Task: estimate the HSE result for Ga on the Al site neighboring Li on the Al site (Ga_Al–Li_Al) in wurtzite AlN (charge 0, spin 1, about Cs symmetry, nucleus: Al with 4 N at 1.87 to 1.91 Å, 4.62 Å from the atom with the most spin, mean of 2 alike) (remark: the isotropic part lacks core polarization).
Answer: principal ²⁷Al hyperfine coupling of smallest magnitude -12.2 MHz, intermediate-magnitude principal value of the ²⁷Al hyperfine tensor -13.7 MHz and largest-magnitude principal value of the ²⁷Al hyperfine tensor -14.1 MHz